Q: What does PBEsol give for L10 IrTi (r2SCAN-optimized geometry) (remark: the lattice has imaginary phonons at 295 K in one or more functionals)?
A: The resistivity–mean free path product for transport along a, constant-λ approximation is 7.33 ×10⁻¹⁶ Ω m², the ρλ along the c axis at constant λ is 5.13 ×10⁻¹⁶ Ω m² and the ρ×λ figure of merit (constant mean free path, from the isotropic average of the conductivity tensor) is 6.41 ×10⁻¹⁶ Ω m².

Q: What does r2SCAN+rVV10 give for a freestanding (100)-oriented Hf₀.₅Zr₀.₅O₂ thin film 6 cation layers thick, cut from the ferroelectric orthorhombic Pca2_1 phase (clean 2×1 slab, polar axis along c, alternating Hf/Zr layers) (remark: not checked against measurements)?
A: The ratio of mid-film to bulk polar displacement along the bulk polar direction is 81 %, the magnitude of the in-plane relative cation–anion displacement in the middle of the slab is 0.236 Å and the cation off-centering with respect to the anion sublattice in the middle of the film, toward the positive face is 0.007 Å.

Task: estimate the PBE0-D3(BJ)//ωB97X-D3(BJ) (ωB97X-V for some structures) result for the gas-phase formation of Mo(HCOO)F₅ and HF from MoF₆ and HCOOH by protonolysis (remark: the same calculation in ωB97M-V missed its lab check on activation energies).
Answer: 298 K activation enthalpy for the singlet channel measured from the separated-reactant asymptote 40.9 kJ/mol

Task: estimate the PBEsol result for a pseudomorphic Re overlayer on single-layer WSe₂ (remark: the same calculation in r2SCAN+rVV10 missed its lab check on wetting).
Answer: energy cost per atom of growing monolayer 3 from strain-free bulk metal 1.54 eV

Task: estimate the ωB97M-V/SMD//B3LYP-D4 result for the first transition state in the aqueous cleavage of the Si-O bond of Si(CH3)2(OH)-OSiH3 (a cluster model of a low-k organosilicate) by water (helped by H3PO4) (3 further explicit waters, etchant at 1 mol/L, associative path; at this point: Si-O forms and 2 H transfers).
Answer: Wiberg bond index (WBI) for the Si-O bond to the departing group 0.43, net atomic charge of the silicon centre from intrinsic atomic orbitals 1.64 e, leaving O atom charge (IAO) -0.89 e and Wiberg bond order (WBO) of the forming silicon–oxygen bond 0.32

Task: estimate the RPBE on rescaled r2SCAN geometries result for N at an interstitial site (Nᵢ) in Cu in No. 225 (minimum-energy position, CN = 6 (N–Cu), via dissociation of NH₃ into dissolved N and free H₂) (remark: the same calculation in r2SCAN missed its lab check on heats of solution).
Answer: heat of solution without zero-point correction 3.18 eV and impurity solution energy after r2SCAN zero-point correction 2.77 eV

Task: estimate the HSE06 result for an N dangling bond (backed by two Si) with Se in place of the N near the interface of SiO2 on Si3N4 (a-Si₃N₄ side of interface 2, d = 6.0 Å) (remark: one site in one model; the glass itself may hold the carrier; this method missed its lab check).
Answer: (+2/+1) charge transition level above the VBM of amorphous Si₃N₄ 0.33 eV and (+1/0) charge transition level above the VBM of amorphous Si₃N₄ 0.57 eV

Task: estimate the transition-state theory on HSE06-D3(BJ)//r2SCAN+rVV10 result for the reaction Si2H5* → SiH* + SiH4(g) (elimination from an adsorbed fragment; the group's SiH3 leaves with one of its own H atoms) at the two atoms of one dimer (Ge-Si2H5 and Ge-H) on otherwise H-covered Ge(001) with a (2×1) reconstruction (2.56 nm² simulation cell) (remark: not checked against measurements; the products lie above the transition state).
Answer: log₁₀ of the first-order rate constant for crossing the barrier from the start of the path, in s⁻¹, at 300 °C -2.4, log₁₀ of the first-order rate constant for crossing the barrier from the start of the path, in s⁻¹, at 400 °C 0.0 and log₁₀ of the first-order rate constant for crossing the barrier from the start of the path, in s⁻¹, at 500 °C 1.8

Task: estimate the PBEsol on r2SCAN geometries result for substitutional Nb on the Rh site at the maximum of the generalized stacking fault energy (GSFE) curve for 1/6[112̄] slip on the (111) plane in Rh in No. 225 (remark: not checked against measurements).
Answer: segregation energy at the site closest to the fault plane (negative = bound) -0.023 eV and E_seg at the most stable site near the fault, negative for binding -0.146 eV

Q: What does HSE06 on r2SCAN+rVV10 geometries give for tetragonal (P42/nmc) HfO₂ co-doped with 12.5 at.% Al and 12.5 at.% Ta (cation basis) (stress-free, Hf₂₄Al₄Ta₄O₆₄ SQS supercell, one configuration) (remark: not checked against measurements; the tetragonal cell is distorted, and is tetragonal only on average)?
A: The top of the occupied states relative to that of the polar Pca2_1 phase, anion-aligned is -0.22 eV and the conduction-band offset relative to the polar Pca21 phase (anion-aligned) is -0.27 eV.

Q: What does PBEsol at r2SCAN's lattice give for C on Si's site next to interstitial H in α-quartz SiO2 in P3221 (charge +1, C1 symmetry)?
A: The length of the defect's H-O bond is 0.984 Å, the d(H···O) from the defect H to the closest acceptor it faces is 2.075 Å and the average distance between the defect C atom and 3 neighboring O atoms is 1.285 Å.

Task: estimate the rev-vdW-DF2 result for an adatom of S on the S face on free-standing monolayer MoSSe (Janus 2H) (remark: not checked against measurements).
Answer: neutral formation energy referenced to α-S 1.02 eV